DFT results

DFT-r2SCAN gives Si on the Hf site neighboring H at an interstitial site in zircon-type hafnium silicate (most stable geometry for each charge state) (remark: not checked against measurements) a lowest principal value of the elastic dipole tensor for q = +1, E_F = E_VBM (positive = expansive) of -19.7 eV, an intermediate principal value of the elastic dipole tensor (positive = expansive) for charge state +1, Fermi level at the VBM of -8.8 eV and a highest elastic dipole principal value for the defect with charge +1, Fermi level at the top of the valence band (expansion positive) of 10.6 eV.
DFT-HSE06 gives Cu at an interstitial site in argutite (germanium dioxide) (in the lowest-energy configuration along its migration path) (remark: a rival form or path lies close; not checked against measurements) a lowest principal value of the elastic dipole tensor for q = +1, E_F = E_VBM (positive = expansive) of 11.9 eV, an intermediate principal value of the elastic dipole tensor (positive = expansive) for charge state +1, Fermi level at the VBM of 21.0 eV and a highest elastic dipole principal value for the defect with charge +1, Fermi level at the top of the valence band (expansion positive) of 21.0 eV.
DD-r2SCAN gives a C dopant on an O site neighboring a La dopant on a Zr site in baddeleyite (zirconia) (most stable geometry for each charge state) (remark: the supercell may bias an open shell's anisotropy; not checked against measurements) an algebraically smallest eigenvalue of P_ij, the elastic dipole tensor, in the 0 charge state (positive if the crystal expands) of 16.3 eV, an intermediate eigenvalue of the elastic dipole tensor in charge state 0 (positive for lattice expansion) of 23.7 eV and a highest principal component of the elastic dipole tensor, P_max (charge state 0, positive for expansion of the host) of 31.7 eV.
DFT-PBEsol gives Si at an interstitial site in theta-alumina [C2/m] (in the lowest-energy configuration along its migration path) (remark: not checked against measurements) an algebraically smallest eigenvalue of P_ij, the elastic dipole tensor, in the 0 charge state (positive if the crystal expands) of 7.0 eV, an intermediate eigenvalue of the elastic dipole tensor in charge state 0 (positive for lattice expansion) of 22.4 eV and a highest principal component of the elastic dipole tensor, P_max (charge state 0, positive for expansion of the host) of 42.9 eV.
DFT-r2SCAN predicts that a Sc dopant on a Hf site neighboring H at an interstitial site in ferroelectric orthorhombic hafnium oxide (most stable geometry for each charge state) (remark: not checked against measurements) has an algebraically smallest eigenvalue of P_ij, the elastic dipole tensor, in the 0 charge state (positive if the crystal expands) of -0.4 eV, an intermediate eigenvalue of the elastic dipole tensor in charge state 0 (positive for lattice expansion) of 2.5 eV and a highest principal component of the elastic dipole tensor, P_max (charge state 0, positive for expansion of the host) of 4.8 eV.
DFT-HSE06 gives a Ga dopant on an Al site neighboring a Hf dopant on an Al site in wurtzite aluminum nitride [P63mc] (most stable geometry for each charge state) (remark: not checked against measurements) a lowest principal value of the elastic dipole tensor for q = +1, E_F = E_VBM (positive = expansive) of 11.5 eV, an intermediate principal value of the elastic dipole tensor (positive = expansive) for charge state +1, Fermi level at the VBM of 11.6 eV and a highest elastic dipole principal value for the defect with charge +1, Fermi level at the top of the valence band (expansion positive) of 15.6 eV.
DD-r2SCAN predicts that a Ca dopant on a Ga site neighboring a Si dopant on a Ga site in wurtzite gallium nitride [P63mc] (most stable geometry for each charge state) (remark: not checked against measurements) has an algebraically smallest eigenvalue of P_ij, the elastic dipole tensor, in the 0 charge state (positive if the crystal expands) of 3.1 eV, an intermediate eigenvalue of the elastic dipole tensor in charge state 0 (positive for lattice expansion) of 6.9 eV and a highest principal component of the elastic dipole tensor, P_max (charge state 0, positive for expansion of the host) of 11.1 eV.
DD-r2SCAN predicts that a Si dopant on a B site neighboring H at an interstitial site in cubic boron arsenide [F-43m] (most stable geometry for each charge state) (remark: not checked against measurements) has an algebraically smallest eigenvalue of P_ij, the elastic dipole tensor, in the 0 charge state (positive if the crystal expands) of 8.7 eV, an intermediate eigenvalue of the elastic dipole tensor in charge state 0 (positive for lattice expansion) of 17.4 eV and a highest principal component of the elastic dipole tensor, P_max (charge state 0, positive for expansion of the host) of 17.4 eV.